(11-20) Nb4AlC2P surface (P-6m2), 7.9 Å film | HSE | density of electronic states g(E) within roughly 0.2 eV on either side of the Fermi level 0.483 states/eV per atom